DFT results

An O atom (bonded to 3 In and 1 Zn at 2.04 to 2.27 Å) in amorphous InGaZnO_x (In/Ga/Zn molar ratio 4/1/1) (pristine structure from quench run 7) was studied in r2SCAN with semicore states (remark: such values missed their lab check; a learned potential made the glass), where its NQCC C_Q for ¹⁷O equals 1.97 MHz.
An O atom (bonded to 3 In and 1 Zn at 2.10 to 2.19 Å) in amorphous indium-zinc oxide (2:1 In:Zn) (pristine structure from quench run 3) was studied in r2SCAN with semicore states (remark: such values missed their lab check; a learned potential made the glass), where its NQCC C_Q for ¹⁷O equals 3.36 MHz.
An O atom (bonded to 4 In; 3.11 Å from the defect) at an O vacancy (charge 0; the missing O was bonded to 3 In and 1 Zn; nearest metals Zn at 1.5 Å, In at 2.1 Å, In at 2.1 Å, In at 2.6 Å and In at 3.5 Å) in amorphous InGaZnO_x (In/Ga/Zn molar ratio 2/1/1) was studied in DFT-r2SCAN (remark: such values missed their lab check; a learned potential made the glass; it may ionize in a larger cell; the sign means little, as η is near 1), where its NQCC C_Q for ¹⁷O equals -2.31 MHz and its electric-field-gradient (EFG) asymmetry η equals 0.93.
An O atom (bonded to 2 In and 1 Zn; to 3 In and 1 Zn without the defect; 3.62 Å from the defect) at an O vacancy (charge 0; the missing O was bonded to 2 In and 2 Ga; nearest metals In at 1.9 Å, Ga at 2.1 Å, Ga at 2.2 Å, In at 2.4 Å and Zn at 2.9 Å) in amorphous In-Ga-Zn oxide (In:Ga:Zn = 2:1:2) was studied in LAK on r2SCAN geometries (remark: such values missed their lab check; a learned potential made the glass; it may ionize in a larger cell), where its NQCC C_Q for ¹⁷O equals 4.63 MHz.
Within HSE06 on r2SCAN geometries, an O atom (bonded to 1 In, 1 Ga and 1 Zn; to 2 In and 1 Ga without the defect; 2.08 Å from the defect) at an O vacancy (charge +2; the missing O was bonded to 2 In, 1 Ga and 1 Zn; nearest metals Zn at 2.2 Å, In at 2.3 Å, In at 2.3 Å, Ga at 2.9 Å and Ga at 3.2 Å) in amorphous InGaZnO_x (In/Ga/Zn molar ratio 1/3/2) (remark: such values missed their lab check; a learned potential made the glass) is found to have a NQCC C_Q for ¹⁷O of 4.95 MHz.
Within r2SCAN with semicore states, an O atom (bonded to 1 Ga and 2 Zn at 1.81 to 1.93 Å) in amorphous gallium-zinc oxide (1:1 Ga:Zn) (pristine structure from quench run 3) (remark: such values missed their lab check; a learned potential made the glass; the sign means little, as η is near 1) is found to have a NQCC C_Q for ¹⁷O of 4.77 MHz.
An O atom (bonded to 2 In and 1 Ga; 2.99 Å from the defect) at an O vacancy (charge +2; the missing O was bonded to 1 In and 2 Ga; nearest metals Ga at 2.0 Å, In at 2.1 Å, In at 2.8 Å, Ga at 3.0 Å and Ga at 3.1 Å) in amorphous InGaZnO₄ quenched at 270 K/ps was studied in DFT-r2SCAN (remark: such values missed their lab check; a learned potential made the glass), where its NQCC C_Q for ¹⁷O equals 4.93 MHz and its electric-field-gradient (EFG) asymmetry η equals 0.82.
An O atom (bonded to 2 Ga and 1 Zn; 3.00 Å from the defect) at an O vacancy holding two H (charge +2; as one H on metal and a hydroxyl; the missing O was bonded to 3 Ga; nearest metals Ga at 1.9 Å, Ga at 2.0 Å, Ga at 2.1 Å, Zn at 3.0 Å and Ga at 3.1 Å) in amorphous gallium-zinc oxide (5:1 Ga:Zn) was studied in HSE06 on r2SCAN geometries (remark: such values missed their lab check; a learned potential made the glass), where its NQCC C_Q for ¹⁷O equals 5.00 MHz.